[harmonic transition-state theory on rev-vdW-DF2] reaction CH3OH* → CH3* + OH* on Rh(211) precovered with 1.7 hfac per nm², 1.78 nm² cell, hfac: hexafluoroacetylacetonate (remark: this method missed its lab check on clean surfaces' barriers; the layer has a lower arrangement that the search missed; the search may have missed a lower arrangement of the layer): log₁₀ of the forward rate constant k_f (s⁻¹) at 200 °C = -1.4, log₁₀ of the forward rate constant k_f (s⁻¹) at 300 °C = 1.2, log₁₀ of the forward rate constant k_f (s⁻¹) at 400 °C = 3.1, lg(k_rev/s⁻¹) at 300 °C, site-normalised, unit coverages = -5.1